Task: estimate the r2SCAN+U result for CsMn4O8 [C2/m].
Answer: total magnetic moment per atom 0.4 Bohr magnetons per atom

Q: What does DFT-r2SCAN give for K3CuZn2F9 [C2/m]?
A: The atomic volume is 13 Å³ per atom.

Task: estimate the DFT-r2SCAN result for HfMo2Be9 [R-3m].
Answer: ε′(633 nm) 1.4 and ε2 at 633 nm 31

Q: What does DFT-r2SCAN give for NaBaAgGeS4 [I-4]?
A: The unsigned quadrupole coupling constant (QCC) of Ge is 6.57 MHz, the Ge NQR frequency ν_NQR (highest line) is 1.10 MHz, the S-site Vzz is 13.5 ×10²¹ V/m², the asymmetry parameter η of the S EFG tensor is 0.22, the unsigned quadrupole coupling constant (QCC) of S is 22.7 MHz and the S NQR frequency ν_NQR (highest line) is 11.5 MHz.

Q: What does DFT-r2SCAN give for Na2CuRhF8 [P-1]?
A: The heat of formation is -2.2 eV per atom.

Q: What does DFT-r2SCAN give for Na4Cd3PuO8 [R-3m]?
A: The atomic volume is 13 Å³ per atom.

Task: estimate the DFT-r2SCAN result for CaLaPt4In2 [P-6m2].
Answer: reflectivity for light of wavelength 450 nm 47 %, reflectivity for light of wavelength 550 nm 49 %, reflectivity for light of wavelength 633 nm 55 % and reflectivity for light of wavelength 650 nm 57 %

Q: What does DFT-r2SCAN give for the 121Sb Mössbauer spectrum of Hf10NbAlSb4 [I422]?
A: The isomer shift at Sb nuclei (InSb standard) is 2.27 mm/s, the e²qQ for Sb is -6.16 mm/s, the Sb-site Vzz is 14.1 ×10²¹ V/m² and the asymmetry parameter η of the Sb EFG tensor is 0.75.

Q: What does DFT-r2SCAN give for Ba7Rh2Ag2 [P-1]?
A: The worst-axis ρ0λ is 71.8 ×10⁻¹⁶ Ω m².

Task: estimate the DFT-r2SCAN result for ScMnNi [Imma].
Answer: Bader volume averaged over Sc sites 11.6 Å3, Bader volume averaged over Mn sites 16.0 Å3 and Bader volume averaged over Ni sites 17.5 Å3

Task: estimate the r2SCAN+U result for Rb2NaNpCl6 [P21/c].
Answer: unsigned quadrupole coupling constant (QCC) of Na 0.335 MHz and Na NQR frequency ν_NQR (highest line) 0.184 MHz

Task: estimate the DFT-r2SCAN result for Ni5Zn4Ga [P4/mmm].
Answer: atomic volume 12 Å³ per atom

Task: estimate the DFT-r2SCAN result for Y2RhSbO7 [Imma].
Answer: energy above hull (E_hull) 0.0 meV atom⁻¹, cohesive energy per atom 5.84 eV per atom, mass density 6.36 g/cc and spin-orbit-corrected formation energy per atom -2.557 eV per atom

Q: What does DFT-r2SCAN give for BaLaPt2 [P4/mmm]?
A: The reflectivity for light of wavelength 450 nm is 49 %, the reflectivity for light of wavelength 550 nm is 48 %, the reflectivity for light of wavelength 633 nm is 50 % and the reflectivity for light of wavelength 650 nm is 49 %.

Q: What does DFT-r2SCAN give for La3ZnAlS7 [P63]?
A: The Bader volume averaged over La sites is 20.9 Å3, the Bader volume averaged over Zn sites is 13.0 Å3, the Bader volume averaged over Al sites is 5.0 Å3 and the Bader volume averaged over S sites is 28.4 Å3.

Q: What does DFT-r2SCAN give for Zr2NH2 [P-3m1]?
A: The average net Bader charge per Zr atom is 1.77 e, the average net Bader charge per N atom is -1.94 e and the average net Bader charge per H atom is -0.80 e.